Computed values

With r2SCAN+rVV10, we obtain for tetragonal Ag2BaS2 (space group I41/amd) a Vzz(Ag) of -21.2 ×10²¹ V/m², a (Vxx − Vyy)/Vzz at the Ag site of 0.18, a Vzz(Ba) of 1.72 ×10²¹ V/m², a (Vxx − Vyy)/Vzz at the Ba site of 0.00, a magnitude of e²qQ/h at the Ba site of 9.83 MHz and a maximum barium nuclear quadrupole resonance (NQR) frequency of 4.91 MHz.